Formula & Space group & Case & Method & Theoretical band gap [eV] \\
\hline
Ir1 La6 O12 & R-3 & (0001) biaxial strain, ε = +3% & revPBE0 & 2.97 \\